Simulation summary

Formula  Symmetry  System  Method  Remark  Surface energy [J/m²]
VTiN(11$\bar{2}$0) surface  No. 156  7.2 Å slab  r2SCAN meta-GGA  doubtful  2.87
CsAsH$_2$(010) surface  No. 8  8.9 Å slab  HSE06 hybrid DFT  -  0.13